Computed values

Calculations on the metal atom (of those within 4 Å) whose 1s level changes most at interstitial H (charge +1) in amorphous InGaZnO_x (In/Ga/Zn molar ratio 1/2/1) with LAK ΔSCF on r2SCAN geometries (remark: not checked against measurements; a learned potential made the glass; some sites include a lasting rearrangement of the glass) yield a dispersion (1 s.d.) of gallium 2p core-level shifts among the 9 such sites occupied by gallium of 0.33 eV, a dispersion (1 s.d.) of indium 3d core-level shifts among the 10 such sites occupied by indium of 0.35 eV and a dispersion (1 s.d.) of zinc 2p core-level shifts among the 13 such sites occupied by zinc of 0.34 eV.